DFT results

[PBEsol+U] Mg2Zn3CdS2Se4 [P1], -1.5% biaxial strain in the (100) plane: calculated band-gap energy = 1.86 eV